First-principles data

SrF<sub>2</sub> (space group P-62m), (21-30) surface
functional: DFT-r2SCAN
surface formation energy: 0.74 J/m2
lab value: SrF2 (fluorite, Fm-3m): surface energy = 0.42 J/m² (controlled cleavage)